Calculations on neutral Sb(Br) in hexagonal La5Sb3Br (space group P63/mcm, hexagonal) (36-atom simulation cell) with r2SCAN yield a N(E) within ~0.4 eV of EF of 0.747 states/eV per atom.